Computed values

Calculations on neutral antisite In on the Ag sublattice (In_Ag) in alpha′-InAg₃ (32 atoms per supercell) with r2SCAN (remark: doubtful) yield a DOS within ~0.4 eV of EF of 0.301 states/eV per atom.
Calculations on a sheet of CdBr2 with PBEsol yield an ionization energy of 7.18 eV.
Calculations on the (11-20) surface of Ga5P2As2Sb [R3m] (4.1 Å film) with PBE yield a mean distance to the closest neighbouring atom of 2.388 Å, an extent of the slab's atomic coordinates along the surface normal of 3.085 Å and a min. internuclear distance of 2.315 Å.
Calculations on SnZnN₂ [P3m1] with PBEsol yield an a-axis length of 3.375 Å, a unit-cell edge length c of 5.452 Å, a ρ_calc of 6.550 g/cm³, a mean distance to the closest neighbouring atom of 2.035 Å and a min. internuclear distance of 2.017 Å.